Simulation summary

Formula; Space group; Case; Functional; Remark; Result
monoclinic ZrO2; P21/c; interstitial Co; r2SCAN with HSE06 band edges; "a lower state may be missing; less sure for a partly filled d or f shell; the host's gap may be too narrow"; "(0/-) thermodynamic transition level above the valence band edge 4.42 eV; (0/-) thermodynamic transition level below the conduction band edge 0.79 eV"
α-GeSe; Pnma; interstitial Al; r2SCAN+rVV10 with HSE06 band edges; a lower state may be missing; "(3+/+) thermodynamic transition level above the valence band edge 0.47 eV; (3+/+) thermodynamic transition level below the conduction band edge 0.88 eV"
m-HfO2; -; chromium atom occupying a hafnium lattice site, total magnetization (μB): 2 for q = +2, 1 for q = +1; DFT (r2SCAN); "the same atoms are lower as another defect; the spin is unsure; one charge would lose its carrier to a band; the host itself traps this carrier about as well; this method missed its lab check"; "(2+/+) thermodynamic transition level above the valence band edge -0.24 eV; (2+/+) thermodynamic transition level below the conduction band edge 4.83 eV"
4H-SiC; -; ruthenium in an interstitial position; r2SCAN with HSE06 band edges; "a lower state may be missing; less sure for a partly filled d or f shell; a charge may not be stable; the host's gap may be too narrow"; "(2+/+) thermodynamic transition level above the valence band edge 2.19 eV; (2+/+) thermodynamic transition level below the conduction band edge 0.95 eV; (+/0) thermodynamic transition level above the valence band edge 2.21 eV; (+/0) thermodynamic transition level below the conduction band edge 0.92 eV; (0/-) thermodynamic transition level above the valence band edge 2.23 eV; (0/-) thermodynamic transition level below the conduction band edge 0.91 eV"